Calculated properties

Within WC, tetragonal Pb2SeS (P4/mmm) (remark: doubtful: it includes the strain energy of another functional's geometry) is found to have an energy of mixing from PbS and PbSe in the Fm-3m structure of 13.04 meV/atom.